Computed values

Compound & Symmetry & Case & Method & Remark & Surface energy σ [J m-2] \\
\hline
Ni2Al5 (001) surface & C2/c, monoclinic & 16.5 Å film & r²SCAN & doubtful: it includes the strain energy of another functional's geometry & 1.74 \\